| compound | space group | case | method | energy of cleavage [J m-2] |
|---|---|---|---|---|
| 3R-zinc thioindate | - | sheet, thickness 1 layer | PBE+D3(BJ) | 0.57 |
| BN (boron nitride) | P-6m2 | sheet, 4-layer slab | LDA | 0.19 |
| BiSbSe3 | R3m | sheet, 2-layer slab | PET-MAD-S 1.6+D3(BJ) (machine-learned potential) | 0.37 |
| Sb2Se2Te | R3m | sheet, 1 layer | PBE+D3(BJ) | 0.46 |
| InBiSe3 | R3m | sheet, 2-layer slab | PET-OMAD-S+D3(BJ) (machine-learned potential) | 0.67 |
| Sb4Se3Te3 | Cm | sheet, thickness 1 layer | LDA | 0.31 |
| TiRhCl6 | C2 | sheet, 2 layers | MACE-MPA-0+D3(BJ) (machine-learned potential) | 0.31 |
| Bi3SbTe6 | Pm | sheet, 1 layer | PBE+D3 | 0.34 |